SnZnCuBa in No. 160 by PBEsol => elastic constant C13 31.72 GPa, elastic constant C33 48.19 GPa, elastic constant C44 18.44 GPa, Poisson's ratio (Hill average) 0.332, longitudinal speed of sound in a polycrystal 3.317 km/s, transverse speed of sound in a polycrystal 1.665 km/s
ordered AlAs₀.₂₅Sb₀.₇₅ in No. 156 by BEEF-vdW => elastic constant C13 23.46 GPa, elastic constant C33 112.2 GPa, elastic constant C44 24.30 GPa, Poisson's ratio (Hill average) 0.256, Vickers hardness (empirical estimate) 4.513 GPa, longitudinal speed of sound in a polycrystal 4.800 km/s
Mg4SSeTe2 in P3m1 by PBEsol => elastic constant C13 31.59 GPa, elastic constant C33 60.50 GPa, elastic constant C44 10.80 GPa, Poisson's ratio (Hill average) 0.365, longitudinal speed of sound in a polycrystal 4.168 km/s, transverse speed of sound in a polycrystal 1.922 km/s
Na₂K₄PSb in No. 187 by PBEsol => elastic constant C13 7.63 GPa, elastic constant C33 30.38 GPa, elastic constant C44 8.92 GPa, Poisson's ratio (Hill average) 0.246, longitudinal speed of sound in a polycrystal 3.704 km/s, transverse speed of sound in a polycrystal 2.150 km/s
Rh₂BaSb in No. 166 by PBEsol => elastic constant C13 30.76 GPa, elastic constant C33 90.53 GPa, elastic constant C44 11.80 GPa, Drude plasma energy (mean over directions) 3.596 eV, Drude plasma energy (in the basal plane) 4.221 eV, Drude plasma energy (along c) 1.781 eV
Zn₂CdMg₂Te₅ in No. 160 by PBEsol => elastic constant C13 27.60 GPa, elastic constant C33 73.99 GPa, elastic constant C44 12.09 GPa, Poisson's ratio (Hill average) 0.338, longitudinal speed of sound in a polycrystal 3.534 km/s, transverse speed of sound in a polycrystal 1.748 km/s
TlY₂RbSe₄ in No. 187 by PBEsol => elastic constant C13 26.11 GPa, elastic constant C33 74.83 GPa, elastic constant C44 24.73 GPa, Poisson's ratio (Hill average) 0.259, longitudinal speed of sound in a polycrystal 3.599 km/s, transverse speed of sound in a polycrystal 2.052 km/s
Al₃P₂As in No. 119 by PBEsol => elastic constant C13 62.02 GPa, elastic constant C33 120.8 GPa, elastic constant C44 56.62 GPa, Poisson's ratio (Hill average) 0.273, Vickers hardness (empirical estimate) 6.609 GPa, longitudinal speed of sound in a polycrystal 7.025 km/s
ScSeH in No. 187 by LDA => elastic constant C13 49.37 GPa, elastic constant C33 232.4 GPa, elastic constant C44 94.39 GPa, Poisson's ratio (Hill average) 0.181, longitudinal speed of sound in a polycrystal 6.537 km/s, transverse speed of sound in a polycrystal 4.080 km/s
Au₄KRbP₂ in No. 82 by PBEsol => elastic constant C13 42.69 GPa, elastic constant C33 119.5 GPa, elastic constant C44 3.00 GPa, Poisson's ratio (Hill average) 0.430, longitudinal speed of sound in a polycrystal 2.485 km/s, transverse speed of sound in a polycrystal 0.871 km/s
ZrBaAs₂O₈ in No. 164 by PBEsol => elastic constant C13 25.34 GPa, elastic constant C33 79.51 GPa, elastic constant C44 36.21 GPa, Poisson's ratio (Hill average) 0.267, longitudinal speed of sound in a polycrystal 4.993 km/s, transverse speed of sound in a polycrystal 2.813 km/s
CoPt5Fe2 in I4/mmm by PBEsol => elastic constant C13 190.7 GPa, elastic constant C33 351.5 GPa, elastic constant C44 134.1 GPa, largest spin moment on one atom 3.122 μB, Poisson's ratio (Hill average) 0.305, longitudinal speed of sound in a polycrystal 4.808 km/s
TaCs₂SCl₅ in No. 107 by PBEsol => elastic constant C13 7.57 GPa, elastic constant C33 16.11 GPa, elastic constant C44 6.29 GPa, Poisson's ratio (Hill average) 0.280, longitudinal speed of sound in a polycrystal 2.186 km/s, transverse speed of sound in a polycrystal 1.208 km/s
Cu₂CaSiS₄ in No. 121 by PBEsol => elastic constant C13 64.51 GPa, elastic constant C33 60.82 GPa, elastic constant C44 24.69 GPa, Poisson's ratio (Hill average) 0.392, longitudinal speed of sound in a polycrystal 5.089 km/s, transverse speed of sound in a polycrystal 2.144 km/s
ordered CaGa₀.₅Al₀.₅ in No. 160 by HSE06+D3(BJ) => elastic constant C13 16.85 GPa, elastic constant C33 26.31 GPa, elastic constant C44 14.73 GPa, Poisson's ratio (Hill average) 0.211
Lu2ZnTiO6 in R-3 by HSE06 => elastic constant C13 59.89 GPa, elastic constant C33 180.4 GPa, elastic constant C44 57.37 GPa, Poisson's ratio (Hill average) 0.293, longitudinal speed of sound in a polycrystal 5.268 km/s, transverse speed of sound in a polycrystal 2.850 km/s
Mo2ZnC in P-6m2 by PBEsol => elastic constant C13 113.0 GPa, elastic constant C33 384.2 GPa, elastic constant C44 133.8 GPa, Drude plasma energy (mean over directions) 3.600 eV, Drude plasma energy (in the basal plane) 4.030 eV, Drude plasma energy (along c) 2.528 eV
RbCu3O2 in P-3m1 by PBEsol => elastic constant C13 10.04 GPa, elastic constant C33 21.30 GPa, elastic constant C44 5.34 GPa, Poisson's ratio (Hill average) 0.317, longitudinal speed of sound in a polycrystal 2.665 km/s, transverse speed of sound in a polycrystal 1.379 km/s
PtRu in No. 129 by PBEsol => elastic constant C13 219.5 GPa, elastic constant C33 474.7 GPa, elastic constant C44 145.6 GPa, Poisson's ratio (Hill average) 0.288, longitudinal speed of sound in a polycrystal 5.464 km/s, transverse speed of sound in a polycrystal 2.980 km/s
LuCsO₂ in No. 194 by PBEsol => elastic constant C13 36.08 GPa, elastic constant C33 172.1 GPa, elastic constant C44 25.76 GPa, Poisson's ratio (Hill average) 0.277, longitudinal speed of sound in a polycrystal 4.371 km/s, transverse speed of sound in a polycrystal 2.427 km/s
Ga₂CS in No. 122 by PBEsol => elastic constant C13 84.75 GPa, elastic constant C33 170.8 GPa, elastic constant C44 89.71 GPa, Poisson's ratio (Hill average) 0.254, longitudinal speed of sound in a polycrystal 6.433 km/s, transverse speed of sound in a polycrystal 3.694 km/s
Pt₈Co in No. 139 by r2SCAN => elastic constant C13 218.2 GPa, elastic constant C33 340.6 GPa, elastic constant C44 109.9 GPa, largest spin moment on one atom 2.339 μB, Poisson's ratio (Hill average) 0.348, longitudinal speed of sound in a polycrystal 4.335 km/s
PtCa₂Se in No. 166 by PBEsol => elastic constant C13 43.54 GPa, elastic constant C33 84.39 GPa, elastic constant C44 40.37 GPa, Poisson's ratio (Hill average) 0.287, longitudinal speed of sound in a polycrystal 3.912 km/s, transverse speed of sound in a polycrystal 2.139 km/s
MgK₂GeTe₄ in No. 121 by PBEsol => elastic constant C13 9.39 GPa, elastic constant C33 50.72 GPa, elastic constant C44 8.74 GPa, Poisson's ratio (Hill average) 0.268, longitudinal speed of sound in a polycrystal 2.755 km/s, transverse speed of sound in a polycrystal 1.550 km/s